{"compound": "amorphous In-Ga-Zn oxide (In:Ga:Zn = 10:1:1)", "system": "In atom (bonded to 5 O and 1 H; to 6 O without the defect; 1.87 Å from the defect) at an O vacancy holding two H (charge 0; as two H on metals; the missing O was bonded to 2 In and 1 Ga; nearest metals In at 1.8 Å, In at 2.1 Å, Ga at 2.9 Å, In at 3.2 Å and In at 3.5 Å)", "method": "LAK on r2SCAN geometries", "remark": "such values missed their lab check, which had only other elements; a learned potential made the glass", "quadrupole coupling C_Q of ¹¹⁵In [MHz]": 178}
{"compound": "amorphous multicomponent oxide with In, Ga and Zn cations in a mole ratio of 2:3:1", "system": "In atom (bonded to 6 O; 3.57 Å from the defect) at an O vacancy (charge +2; the missing O was bonded to 1 In and 2 Ga; nearest metals Ga at 1.9 Å, In at 2.0 Å, Ga at 2.2 Å, In at 2.9 Å and Ga at 3.6 Å)", "method": "LAK on r2SCAN geometries", "remark": "such values missed their lab check, which had only other elements; a learned potential made the glass; includes a lasting rearrangement of the glass", "quadrupole coupling C_Q of ¹¹⁵In [MHz]": 44}
{"compound": "amorphous multicomponent oxide with In, Ga and Zn cations in a mole ratio of 4:1:1", "system": "In atom (bonded to 6 O; 2.80 Å from the defect) at interstitial H (charge +1; as a hydroxyl; nearest metals In at 2.7 Å, Zn at 2.7 Å, Zn at 2.8 Å, In at 2.8 Å and In at 2.9 Å)", "method": "r2SCAN", "remark": "such values missed their lab check, which had only other elements; a learned potential made the glass", "quadrupole coupling C_Q of ¹¹⁵In [MHz]": 170, "field-gradient asymmetry η": 0.60}
{"compound": "non-crystalline In-Zn oxide of metal composition In:Zn = 2:1", "system": "In atom (bonded to 5 O and 1 H; to 6 O without the defect; 1.88 Å from the defect) at an O vacancy holding two H (charge 0; as two H on metals; the missing O was bonded to 2 In and 2 Zn; nearest metals Zn at 2.1 Å, In at 2.3 Å, In at 2.5 Å, In at 3.0 Å and Zn at 3.3 Å)", "method": "HSE06 on r2SCAN geometries", "remark": "such values missed their lab check, which had only other elements; a learned potential made the glass; includes a lasting rearrangement of the glass", "quadrupole coupling C_Q of ¹¹⁵In [MHz]": -174}
{"compound": "non-crystalline In-Ga oxide of metal composition In:Ga = 2:1", "system": "In atom (bonded to 6 O; 3.38 Å from the defect) at an O vacancy holding one H (charge +1; as H on metal; the missing O was bonded to 2 In and 1 Ga; nearest metals Ga at 1.9 Å, In at 2.3 Å, In at 2.6 Å, In at 3.2 Å and In at 3.4 Å)", "method": "HSE06 on r2SCAN geometries", "remark": "such values missed their lab check, which had only other elements; a learned potential made the glass", "quadrupole coupling C_Q of ¹¹⁵In [MHz]": -211}
{"compound": "amorphous In-Ga-Zn oxide (In:Ga:Zn = 3:1:1)", "system": "In atom (bonded to 5 O; 3.76 Å from the defect) at an O vacancy holding one H (charge +1; as H on metal; the missing O was bonded to 2 In, 1 Ga and 1 Zn; nearest metals Ga at 1.7 Å, In at 2.2 Å, In at 2.3 Å, Zn at 2.7 Å and Ga at 3.2 Å)", "method": "LAK on r2SCAN geometries", "remark": "such values missed their lab check, which had only other elements; a learned potential made the glass; includes a lasting rearrangement of the glass", "quadrupole coupling C_Q of ¹¹⁵In [MHz]": 303}
{"compound": "a-InGaZnO4 (low density, 4.75 g/cc)", "system": "In atom (bonded to 5 O; to 6 O without the defect; 2.41 Å from the defect) at an O vacancy with one H 4.3 Å away (charge +1; as H on metal; the missing O was bonded to 2 In and 1 Ga; the metals nearest to the vacant site are Ga at 1.9 Å, In at 2.4 Å, In at 2.9 Å, Zn at 3.3 Å and Zn at 4.0 Å)", "method": "LAK on r2SCAN geometries", "remark": "such values missed their lab check, which had only other elements; a learned potential made the glass", "quadrupole coupling C_Q of ¹¹⁵In [MHz]": 207}
{"compound": "amorphous multicomponent oxide with In, Ga and Zn cations in a mole ratio of 3:2:1", "system": "In atom (bonded to 6 O; 2.56 Å from the defect) at interstitial H (charge -1; as a hydroxyl; nearest metals In at 2.6 Å, Ga at 2.6 Å, In at 2.6 Å, In at 2.6 Å and Ga at 2.9 Å)", "method": "LAK on r2SCAN geometries", "remark": "such values missed their lab check, which had only other elements; a learned potential made the glass; it may ionize in a larger cell; metals trap two of the electrons, and in HSE06 such forms are almost never as stable as charge +1", "quadrupole coupling C_Q of ¹¹⁵In [MHz]": 232}
{"compound": "amorphous multicomponent oxide with In, Ga and Zn cations in a mole ratio of 2:1:3", "system": "In atom (bonded to 5 O at 2.05 to 2.20 Å), pristine structure from quench run 6", "method": "HSE06 on r2SCAN geometries", "remark": "such values missed their lab check, which had only other elements; a learned potential made the glass", "quadrupole coupling C_Q of ¹¹⁵In [MHz]": 216}
{"compound": "amorphous In-Ga-Zn oxide (In:Ga:Zn = 5:1:3)", "system": "In atom (with a share of the trapped electrons; neighbours O at 2.16, 2.18, 2.23 and 2.28 Å; nearest metal Ga at 2.86 Å; 2.08 Å from the defect) at an O vacancy holding one H (charge -1; as H on metal; the missing O was bonded to 2 In, 1 Ga and 1 Zn; nearest metals Ga at 1.8 Å, In at 2.1 Å, In at 2.2 Å, Zn at 2.2 Å and In at 3.5 Å)", "method": "HSE06 on r2SCAN geometries", "remark": "such values missed their lab check, which had only other elements; a learned potential made the glass; it may ionize in a larger cell; metals trap two of the electrons, and in HSE06 such forms are almost never as stable as charge +1; the sign means little, as η is near 1", "quadrupole coupling C_Q of ¹¹⁵In [MHz]": -269, "field-gradient asymmetry η": 0.98}
{"compound": "non-crystalline In-Ga oxide of metal composition In:Ga = 1:1", "system": "In atom (bonded to 5 O; 2.80 Å from the defect) at interstitial H (charge +1; as a hydroxyl; nearest metals Ga at 2.4 Å, Ga at 2.7 Å, In at 2.8 Å, In at 2.8 Å and In at 2.8 Å)", "method": "HSE06 on r2SCAN geometries", "remark": "such values missed their lab check, which had only other elements; a learned potential made the glass; the sign means little, as η is near 1", "quadrupole coupling C_Q of ¹¹⁵In [MHz]": -244}
{"compound": "non-crystalline In-Ga oxide of metal composition In:Ga = 3:1", "system": "In atom (neighbours O at 2.08, 2.13, 2.14 and 2.16 Å; H at 1.85 Å; nearest metal In at 3.26 Å; 1.85 Å from the defect) at an O vacancy holding one H (charge +1; as H on metal; the missing O was bonded to 4 In; nearest metals In at 1.9 Å, In at 2.3 Å, In at 2.6 Å, In at 2.8 Å and In at 3.3 Å)", "method": "HSE06 on r2SCAN geometries", "remark": "such values missed their lab check, which had only other elements; a learned potential made the glass", "quadrupole coupling C_Q of ¹¹⁵In [MHz]": 214, "field-gradient asymmetry η": 0.61}
{"compound": "non-crystalline In-Ga oxide of metal composition In:Ga = 1:2", "system": "In atom (bonded to 6 O; 3.90 Å from the defect) at an O vacancy holding one H (charge -1; as H on metal; the missing O was bonded to 3 Ga; nearest metals Ga at 1.6 Å, In at 2.2 Å, Ga at 2.3 Å, Ga at 2.9 Å and Ga at 3.4 Å)", "method": "HSE06 on r2SCAN geometries", "remark": "such values missed their lab check, which had only other elements; a learned potential made the glass; metals trap two of the electrons, and in HSE06 such forms are almost never as stable as charge +1", "quadrupole coupling C_Q of ¹¹⁵In [MHz]": -149}
{"compound": "non-crystalline In-Ga oxide of metal composition In:Ga = 1:5", "system": "In atom (bonded to 5 O at 2.01 to 2.23 Å), pristine structure from quench run 5", "method": "HSE06 on r2SCAN geometries", "remark": "such values missed their lab check, which had only other elements; a learned potential made the glass", "quadrupole coupling C_Q of ¹¹⁵In [MHz]": -286}
{"compound": "non-crystalline In-Zn oxide of metal composition In:Zn = 1:1", "system": "In atom (bonded to 6 O; 3.65 Å from the defect) at an O vacancy (charge 0; the missing O was bonded to 2 In and 2 Zn; nearest metals Zn at 1.7 Å, In at 1.8 Å, In at 2.1 Å, Zn at 2.3 Å and Zn at 3.0 Å)", "method": "HSE06 on r2SCAN geometries", "remark": "such values missed their lab check, which had only other elements; a learned potential made the glass", "quadrupole coupling C_Q of ¹¹⁵In [MHz]": 171}
{"compound": "non-crystalline In-Zn oxide of metal composition In:Zn = 5:1", "system": "In atom (bonded to 6 O; 3.67 Å from the defect) at interstitial H (charge +1; as a hydroxyl; nearest metals Zn at 2.4 Å, In at 2.6 Å, Zn at 2.7 Å, In at 2.7 Å and In at 2.8 Å)", "method": "HSE06 on r2SCAN geometries", "remark": "such values missed their lab check, which had only other elements; a learned potential made the glass; the sign means little, as η is near 1", "quadrupole coupling C_Q of ¹¹⁵In [MHz]": 126}
{"compound": "am-In2O3", "system": "In atom (bonded to 4 O; 3.12 Å from the defect) at interstitial H (charge -1; as H on metal; nearest metals In at 1.9 Å, In at 2.8 Å, In at 2.8 Å, In at 3.1 Å and In at 3.5 Å)", "method": "r2SCAN", "remark": "such values missed their lab check, which had only other elements; a learned potential made the glass; usually not the lowest form at this charge", "quadrupole coupling C_Q of ¹¹⁵In [MHz]": -194, "field-gradient asymmetry η": 0.64}
{"compound": "amorphous multicomponent oxide with In, Ga and Zn cations in a mole ratio of 1:1:2", "system": "In atom (bonded to 6 O; 2.44 Å from the defect) at an O vacancy (charge +2; the missing O was bonded to 4 In; nearest metals In at 2.3 Å, In at 2.4 Å, In at 2.4 Å, Zn at 2.8 Å and In at 3.3 Å)", "method": "LAK on r2SCAN geometries", "remark": "such values missed their lab check, which had only other elements; a learned potential made the glass; includes a lasting rearrangement of the glass; the sign means little, as η is near 1", "quadrupole coupling C_Q of ¹¹⁵In [MHz]": -220}
{"compound": "amorphous In-Ga-Zn oxide (In:Ga:Zn = 2:1:1)", "system": "In atom (bonded to 5 O; 3.07 Å from the defect) at interstitial H (charge +1; as a hydroxyl; nearest metals Ga at 2.4 Å, Ga at 2.6 Å, Ga at 2.8 Å, In at 3.1 Å and Zn at 3.1 Å)", "method": "LAK on r2SCAN geometries", "remark": "such values missed their lab check, which had only other elements; a learned potential made the glass; the sign means little, as η is near 1", "quadrupole coupling C_Q of ¹¹⁵In [MHz]": -139}
{"compound": "non-crystalline In-Zn oxide of metal composition In:Zn = 1:3", "system": "In atom (bonded to 6 O; to 4 O without the defect; 2.59 Å from the defect) at interstitial H (charge +1; as a hydroxyl; nearest metals Zn at 2.3 Å, Zn at 2.5 Å, In at 2.6 Å, In at 2.9 Å and Zn at 2.9 Å)", "method": "r2SCAN", "remark": "such values missed their lab check, which had only other elements; a learned potential made the glass; includes a lasting rearrangement of the glass", "quadrupole coupling C_Q of ¹¹⁵In [MHz]": -240, "field-gradient asymmetry η": 0.85}
{"compound": "amorphous multicomponent oxide with In, Ga and Zn cations in a mole ratio of 1:3:6", "system": "In atom (bonded to 5 O; 3.25 Å from the defect) at interstitial H (charge +1; as a hydroxyl; nearest metals Ga at 2.5 Å, Zn at 2.6 Å, In at 3.0 Å, Zn at 3.0 Å and Zn at 3.1 Å)", "method": "HSE06 on r2SCAN geometries", "remark": "such values missed their lab check, which had only other elements; a learned potential made the glass", "quadrupole coupling C_Q of ¹¹⁵In [MHz]": 160}
{"compound": "amorphous multicomponent oxide with In, Ga and Zn cations in a mole ratio of 1:1:4", "system": "In atom (bonded to 5 O; to 6 O without the defect; 2.44 Å from the defect) at an O vacancy holding one H (charge +1; as H on metal; the missing O was bonded to 1 In and 3 Zn; nearest metals Zn at 1.8 Å, Zn at 1.8 Å, Zn at 2.0 Å, In at 2.4 Å and Ga at 3.6 Å)", "method": "r2SCAN", "remark": "such values missed their lab check, which had only other elements; a learned potential made the glass", "quadrupole coupling C_Q of ¹¹⁵In [MHz]": -218, "field-gradient asymmetry η": 0.82}
{"compound": "amorphous multicomponent oxide with In, Ga and Zn cations in a mole ratio of 4:2:3", "system": "In atom (with a share of the trapped electrons; neighbours O at 2.21, 2.25, 2.25 and 2.35 Å; nearest metal In at 2.86 Å; 1.75 Å from the defect) at an O vacancy (charge 0; the missing O was bonded to 2 In and 1 Zn; nearest metals In at 1.8 Å, Zn at 2.0 Å, In at 2.1 Å, In at 3.5 Å and Ga at 3.5 Å)", "method": "HSE06 on r2SCAN geometries", "remark": "such values missed their lab check, which had only other elements; a learned potential made the glass; the sign means little, as η is near 1", "quadrupole coupling C_Q of ¹¹⁵In [MHz]": -210, "field-gradient asymmetry η": 0.95}
{"compound": "amorphous multicomponent oxide with In, Ga and Zn cations in a mole ratio of 3:1:2", "system": "In atom (bonded to 5 O; 2.69 Å from the defect) at interstitial H (charge -1; as a hydroxyl; nearest metals Ga at 2.4 Å, Ga at 2.5 Å, In at 2.6 Å, In at 2.7 Å and Zn at 3.2 Å)", "method": "r2SCAN", "remark": "such values missed their lab check, which had only other elements; a learned potential made the glass; it may ionize in a larger cell; metals trap two of the electrons, and in HSE06 such forms are almost never as stable as charge +1; the sign means little, as η is near 1", "quadrupole coupling C_Q of ¹¹⁵In [MHz]": 205, "field-gradient asymmetry η": 0.93}
{"compound": "amorphous multicomponent oxide with In, Ga and Zn cations in a mole ratio of 1:4:1", "system": "In atom (bonded to 5 O; 3.62 Å from the defect) at an O vacancy holding one H (charge +1; as H on metal; the missing O was bonded to 1 In, 1 Ga and 1 Zn; nearest metals Ga at 1.9 Å, In at 2.1 Å, Zn at 2.2 Å, Ga at 3.5 Å and Zn at 3.6 Å)", "method": "HSE06 on r2SCAN geometries", "remark": "such values missed their lab check, which had only other elements; a learned potential made the glass", "quadrupole coupling C_Q of ¹¹⁵In [MHz]": 177}
{"compound": "non-crystalline In-Zn oxide of metal composition In:Zn = 1:2", "system": "In atom (bonded to 5 O at 2.05 to 2.24 Å), pristine structure from quench run 4", "method": "HSE06 on r2SCAN geometries", "remark": "such values missed their lab check, which had only other elements; a learned potential made the glass", "quadrupole coupling C_Q of ¹¹⁵In [MHz]": -138}